Computed values

Task: estimate the r2SCAN meta-GGA result for CoPtNi3Al5 in I4/mmm.
Answer: density ρ 7.648 g/cm³, ⟨d_NN⟩ 2.494 Å, lattice parameter along the a axis 4.102 Å and cell length c 29.16 Å

Task: estimate the HSE06 hybrid DFT result for Pb2CdSeTe2 in I4/mmm, no. 139.
Answer: computed E_g^dir 1.415 eV

Q: What does r2SCAN+D4 give for C8H7BrO2 in P-1, no. 2 (at p = 2 GPa)?
A: The electron effective mass is 5.38 m0.

Q: What does rev-vdW-DF2 give for PbSrSbBr in R3m, no. 160?
A: The formation enthalpy is -1.2 eV atom⁻¹.

Q: What does HSE03 give for the cesium copper iridium chloride Cs2CuIrCl6 in Fm-3m, no. 225?
A: The computed bandgap energy is 1.7 eV.

Q: What does MS-PBEl give for the cadmium gallium bismuth selenide CdGa4Bi4Se in R3m, no. 160?
A: The mean atomic volume is 32 Å3/atom.

Task: estimate the rSCAN result for the Ti-Mn-Al compound TiMn2Al in P4/mmm, no. 123 (remark: doubtful).
Answer: net magnetization 0.8 μB/atom

Task: estimate the HSE06 hybrid DFT result for the Co-Cu-Al compound CoCu2Al3 in P-3m1, no. 164.
Answer: computed bandgap energy 0.0 eV

In the lab, FeSi2 (Cmce) shows a Young's modulus of 205 GPa.
Q: What does r2SCAN meta-GGA give for the iron silicide FeSi2 in Fm-3m, no. 225?
A: The mean density of states in a window of roughly ±0.2 eV centred on E_F is 0.842 states/eV per atom, the Fermi velocity averaged over the Fermi surface is 4.283 10⁵ m/s, the Hill-averaged shear modulus G_H is 37.54 GPa, the Hill-averaged Young's modulus is 105.7 GPa, the energy relative to the Cmce phase is 216.5 meV atom⁻¹ and the VRH Poisson's ratio is 0.408.

Measurements on unstrained B (phase not stated) find a band gap of 1.6 eV.
Q: What does HSE03 give for alpha-B (uniaxially strained by +1.6% along [11-20])?
A: The computed bandgap energy is 1.9 eV.

Q: What does MACE-MPA-0 (machine-learned potential) give for LaMo2Si2C in P4/mmm?
A: The formation enthalpy is -0.5 eV atom⁻¹.

Q: What does r2SCANh give for the manganese zinc fluoride MnZnF4 in P1, no. 1 (remark: not the ground state)?
A: The net magnetization is 0.8 μB/atom.

Q: What does HSE06 hybrid DFT give for the sodium strontium antimonide NaSrSb in P6_3/mmc, no. 194 (uniaxially strained by +1% along [1-100])?
A: The mean ε_trans is -0.419 %.

Q: What does DFT (PBEsol) give for ordered Hf0.5Zr0.5O2 in Cmmm, no. 65?
A: The mean atomic volume is 13 Å3/atom.

Task: estimate the r2SCAN meta-GGA result for Sc4AsTe4 in C2/m, no. 12.
Answer: mean density of states in a window of roughly ±0.2 eV centred on E_F 0.334 states/eV per atom, Hill-averaged shear modulus G_H 37.33 GPa, Hill-averaged Young's modulus 90.33 GPa, VRH Poisson's ratio 0.210, polycrystalline longitudinal elastic wave velocity v_l 4.374 km s⁻¹ and speed of sound (shear waves, polycrystal) 2.650 km s⁻¹

Task: estimate the DFT (PBEsol) result for the Sr-Ca-Ru-Ga compound SrCa3Ru2Ga2 in Cm, no. 8.
Answer: mean atomic volume 29 Å3/atom

Q: What does MS2 give for SnWO5 in C2 (+3% uniaxial strain along [010])?
A: The hole effective mass (harmonic mean over directions) is 3.088 m0.

Task: estimate the DFT-LDA result for Li2BaSnSTeSe2 in Cm, no. 8.
Answer: computed bandgap energy 1.2 eV

Q: What does DFT (PBEsol) give for LuHOSe in P21/m (remark: without LO-TO splitting)?
A: The highest Γ-point phonon frequency is 3441 cm⁻¹.

Task: estimate the DFT-LDA result for SmNi2Sb2 in I4/mmm (remark: not the ground state).
Answer: mean density of states in a window of roughly ±0.2 eV centred on E_F 3.191 states/eV per atom, spin polarisation near the Fermi level 85.17 % and largest local spin magnetic moment μ_spin 5.602 Bohr magnetons

Q: What does DFT (PBEsol) give for the Y-Co-In compound Y2Co4In3 in P-3m1, no. 164?
A: The net magnetization is 0.3 μB/atom.

Q: What does DFT (PBEsol) give for SrCo2GeP in Cm, no. 8?
A: The formation enthalpy is -0.7 eV atom⁻¹.

Task: estimate the HSE06 hybrid DFT result for the manganese gold nitride Mn3AuN in P-4m2, no. 115 (+3% biaxial strain parallel to (110)).
Answer: computed bandgap energy 0.0 eV

Q: What does DFT (PBEsol) give for Ag2CdSnSTe3 in Cm, no. 8 (ordering with Cm symmetry, 50% of pairs unlike)?
A: The mean atomic volume is 30 Å3/atom.